Within r2SCAN+D3(BJ)-ATM, a neutral Te vacancy (next to 1 Hf and 2 Pt) in a sheet of HfPtSe2Te2 (36-atom cell) is found to have an average DOS within approximately ±0.4 eV of the Fermi level of 0.206 states/eV per atom.
Measurements on SiO2 (amorphous, fused silica) find a band gap of 9.0 eV (298 K). Within HSE06, hexagonal silicon(IV) oxide (SiO2) [P6322] is found to have a theoretical largest energy gap near the Fermi level of 7.280 eV and a theoretical E_gap (HOMO-LUMO) of 7.280 eV.
Within BLYP, the (100) surface of PdNiGeSi [Pmn21] (3.4 Å film) is found to have an average DOS within approximately ±0.2 eV of the Fermi level of 0.558 states/eV per atom.
monoclinic CoLi2O4Ti [C2/m] was studied in PBE, where its a equals 9.898 Å, its lattice parameter b equals 2.942 Å, its lattice parameter c equals 5.118 Å and its β (conventional cell) equals 100.1 deg.
Within PBE, a gallium substitutional on germanium (GaGe) in tetragonal GeSiW [I4mm] (1 in 9) is found to have an a of 3.284 Å, a lattice parameter c of 8.104 Å, an average nearest-neighbor distance at the 10-coordinate dopant site of 2.700 Å and a per-atom volume change ΔV/V0 of 0.041 %.
Within LDA, the (100) surface of NbSiAs [P4/nmm] (10.4 Å film) is found to have a WF of 4.70 eV.
Within MACE-MPA-0 (machine-learned potential), tetragonal AsO8PSc2 [I-4m2] is found to have a volume per atom of 11.5 Å³ per atom.
Within PBE, a chlorine substitutional on selenium (ClSe) in tetragonal As3SeZr2 [P4mm] (1 in 4) (remark: doubtful: it includes the strain energy of another functional's geometry) is found to have an energy of substitution of 0.51 eV.